DFT results

crystal & space group & case & functional & theoretical band gap [eV] \\
\hline
AlBN2 & P-4m2 & +2.25% shear strain between [100] and [001] & DFT (PBEsol) & 2.93 \\
cubic Ca$_6$ZrSe$_8$ & Fm$\bar{3}$m & +2.4% biaxial strain in the (111) plane, other dimensions held & HSE06 hybrid DFT & 2.58 \\